DFT results

r2SCAN0 run on barium ruthenium nitride (Ba2RuN2) (I4/mmm) finished: theoretical largest spacing between adjacent energy levels near the Fermi level = 1.109 eV, theoretical electronic gap between occupied and empty levels = 1.109 eV
r2SCAN+SOC run on intermetallic Mg4AgGa5(110) (P4/mmm), 8.5 Å film (remark: doubtful: it includes the strain energy of another functional's geometry) finished: specific surface energy = 0.74 J m-2
r2SCAN+rVV10 run on MoVSeTe3 (C2/m), sheet, 1 layer finished: total magnetic moment per atom = 0.16 Bohr magnetons per atom
DFT-PBEsol run on silver sulfide (Ag2S3) (Fdd2), (010) surface plane, 12.3 Å film finished: ionization energy = 5.32 eV
DFT-PBEsol run on intermetallic AgCuNiSn(10-10) (R-3m), 3.8 Å film finished: theoretical band-gap energy = 0.00 eV
DFT-r2SCAN run on perovskite KVF3 (Pm-3m), neutral F vacancy, 40-atom cell (remark: not the ground state) finished: average displacement of first-nearest-neighbor atoms away from the defect site = -0.104 Å, largest atomic shift in the host crystal = 0.104 Å
DFT-PBEsol run on ordered Ge0.6Si0.4 (I-4m2), neutral missing Ge atom (v(Ge)) (site 3 of 4), 30-atom cell finished: theoretical electronic gap between occupied and empty levels = 0.000 eV
vdW-DF-cx run on zirconium cobalt germanide (Zr2CoGe) (P2_1/m) (remark: doubtful: it includes the strain energy of another functional's geometry) finished: enthalpy of formation = -0.65 eV/atom
mBEEF run on MnAt2 (C2/m), neutral missing At atom (v(At)), 36-atom cell (remark: doubtful) finished: cell spin magnetic moment = 0.188 μ_B, largest local magnetic moment (spin contribution) = 4.491 μ_B
DFT-r2SCAN run on TaAu2Cu (P4mm), (110) surface, 8.1 Å film finished: specific surface energy = 1.67 J m-2
DFT-r2SCAN run on intermetallic Ru2PtCuAl2(100) (Cmmm), 8.3 Å film finished: mean NN distance = 2.555 Å, z_max − z_min of the slab's atomic positions = 6.396 Å, minimum interatomic distance = 2.525 Å
DFT-PBEsol run on intermetallic Nb8Pt, slab cut parallel to the (110) plane, about 14 Å thick, with Mo for the outermost Nb finished: WF = 4.82 eV
DFT-r2SCAN run on GdZnAsO (P4/nmm) finished: cell volume per atom = 17.5 Å³/atom
optB88-vdW run on scandium titanium nitride (Sc4TiN5) (I4/mmm), (110) surface plane, 8.8 Å film (remark: doubtful: it includes the strain energy of another functional's geometry) finished: specific surface energy = 1.46 J m-2
DFT-PBEsol run on ZnGaNO (Pmc2_1), neutral Ga antisite on the Zn site (Ga(Zn)), 32-atom cell, from the pure elements finished: ΔE_f = 0.31 eV
PBEsol+DMFT run on magnesium rhodium silicide (MgRh2Si) (Fm-3m) finished: largest long-lived d-shell local moment in the paramagnetic state = 0.042 μ_B, instantaneous d-shell moment (maximum over sites) = 1.091 μ_B, ratio of the quasiparticle effective mass to the band mass = 1.077
DFT-PBEsol run on Cu2ZnGeS2Se2 (Fmm2) finished: theoretical electronic gap between occupied and empty levels = 0.044 eV
rVV10 run on In7GaSe6S2 (P1), neutral missing In atom (v(In)) (site 5 of 7), 32-atom cell, from the pure elements (remark: doubtful) finished: ΔE_f = 2.01 eV
DFT-HSE06 run on Cu5Si2S7 (C2), neutral interstitial N atom (N(i)), 28-atom cell, from the pure elements (remark: doubtful: it includes the strain energy of another functional's geometry) finished: ΔE_f = 2.34 eV
PET-OMat-S (machine-learned potential) run on CaCu2GeS4 (I-42m), substitutional Cl impurity at the S site (Cl(S)), 1 in 16 finished: substitution energy = 0.06 eV
HISS run on Cu2ZnSnS4 (I-42m), Na substituting for Cu, 1 in 8 finished: theoretical largest spacing between adjacent energy levels near the Fermi level = 1.730 eV, theoretical electronic gap between occupied and empty levels = 1.730 eV
DFT-PBEsol run on Sc6PtSeS (P-6) finished: cell volume per atom = 18.9 Å³/atom
DFT-PBEsol run on calcium rhodium antimonide (CaRhSb2) (R3m) finished: a = 4.252 Å, c-axis lattice parameter = 18.39 Å
AM05 run on ruthenium bismuth antimonide (RuBiSb) (P2_1/c) (remark: doubtful: it includes the strain energy of another functional's geometry) finished: enthalpy of formation = 0.00 eV/atom
PET-OMat-S (machine-learned potential) run on ordered Sr0.5Ca0.5Ga (Amm2) finished: lowest q = 0 optical phonon frequency ν_opt (minus sign if imaginary) = 99.03 1/cm
PET-OMat-S (machine-learned potential) run on intermetallic CaMgPt2Al(100) (I-4m2), 6.1 Å film finished: specific surface energy = 0.99 J m-2
DFT (LDA) run on RhAuIn4, (101) film, about 7 Å thick ({111} on the underlying cubic axes), with Ga for the outermost In finished: WF = 4.32 eV
PET-OMAD-S (machine-learned potential) run on KRh2P2 (I4/mmm), (101) surface, 11.1 Å film finished: specific surface energy = 1.03 J m-2
DFT-HSE06 run on intermetallic Y4PdZn2Al, slab cut parallel to the (10-10) plane, about 7 Å thick ({211} on the underlying cubic axes) finished: WF = 3.24 eV
DFT-HSE06 run on intermetallic Ti2In5 (P4/mbm) finished: average DOS within approximately ±0.4 eV of the Fermi level = 0.492 states/eV per atom
DFT-HSE06 run on yttrium platinum arsenide (YPt3As) (I4mm), (100) surface plane, 4.0 Å film (remark: doubtful) finished: average DOS within approximately ±0.2 eV of the Fermi level = 0.508 states/eV per atom
revTPSS run on RbAuSeS2(100) (C2/c), 12.1 Å film (remark: doubtful: the cells may differ in a second way, such as a distortion that only some of them made, so their differences needn't come from the stated change) finished: ionization energy = 5.01 eV